Computed values

| crystal | symmetry | case | method | remark | result |
|---|---|---|---|---|---|
| Cs2HgBr(001) | Cmcm | film thickness 5.2 Å | DFT-r2SCAN | - | near-Fermi-level density of states (DOS, window half-width ≈ 0.2 eV) 0.537 states/eV per atom |
| ordered Zr0.5Ti1.5CS(11-20) | P3m1 | film thickness 8.1 Å | DFT-HSE06 | - | near-Fermi-level density of states (DOS, window half-width ≈ 0.2 eV) 0.281 states/eV per atom |
| ScZrPtPd(110) | F-43m | film thickness 9.3 Å | DFT-r2SCAN | - | near-Fermi-level density of states (DOS, window half-width ≈ 0.2 eV) 0.826 states/eV per atom |
| Mn2Rh3Ge | P-3m1 | - | DFT-PBEsol | - | near-Fermi-level density of states (DOS, window half-width ≈ 0.2 eV) 0.307 states/eV per atom; spin polarisation of the electronic states near the Fermi level 60.04 %; modulus of rigidity (Hill average) 95.83 GPa; VRH Young's modulus 250.7 GPa; C11 362.0 GPa; C12 159.0 GPa |
| SrNiGa3 | I4mm | (100) surface, 10.7 Å film | v2-sregTM | doubtful | near-Fermi-level density of states (DOS, window half-width ≈ 0.2 eV) 0.590 states/eV per atom |
| Cu4Al | I4/m | - | DFT-r2SCAN | - | near-Fermi-level density of states (DOS, window half-width ≈ 0.2 eV) 0.285 states/eV per atom |
| Rh3CuZn2(010) | Cmmm | film thickness 12.6 Å | DFT-r2SCAN | - | near-Fermi-level density of states (DOS, window half-width ≈ 0.2 eV) 1.147 states/eV per atom |
| Y2PtIn | - | (110) film, about 10 Å thick (on the ordered crystal's own axes) | DFT-r2SCAN | - | near-Fermi-level density of states (DOS, window half-width ≈ 0.2 eV) 0.609 states/eV per atom |
| Y2Sb | P4/nmm | (100) surface, 6.6 Å film | HISS+SOC | - | near-Fermi-level density of states (DOS, window half-width ≈ 0.2 eV) 0.822 states/eV per atom |
| CaNiSi2 | - | (11-20) film, about 8 Å thick (on the ordered crystal's own axes), with La for the outermost Ca | DFT-PBEsol | - | near-Fermi-level density of states (DOS, window half-width ≈ 0.2 eV) 0.436 states/eV per atom |
| MgSc2N(10-10) | P6_3/mmc | film thickness 11.1 Å | DFT (LDA) | - | near-Fermi-level density of states (DOS, window half-width ≈ 0.2 eV) 0.850 states/eV per atom |
| MgZnIn | P-6m2 | - | rVV10 | - | near-Fermi-level density of states (DOS, window half-width ≈ 0.2 eV) 0.370 states/eV per atom; average Fermi velocity 12.15 10⁵ m/s |